Computed values

formula  space group  case  functional  remark  result
Sc5Au4In  P4/mmm, #123  neutral Sc_In center, 40-atom cell  DFT-PBEsol  -  DOS near E_F (about ±0.4 eV) 0.941 states/eV per atom
Ca2AgSi3  Fmmm, #69  Pd_Ag center, 1 in 4  rMS-RPBEl  -  DOS near E_F (about ±0.4 eV) 0.231 states/eV per atom
MgMoPd6  P4/mmm  neutral Pd vacancy (next to 2 Mg, 2 Mo and 8 Pd), 32-atom cell, from the pure elements  r2SCAN+SOC  doubtful: it includes the strain energy of another functional's geometry  E_f 1.91 eV
Sr2In2Bi2As  C2/m, #12  Sb_Bi center, 1 in 8  DFT-PBEsol  -  DOS near E_F (about ±0.4 eV) 0.339 states/eV per atom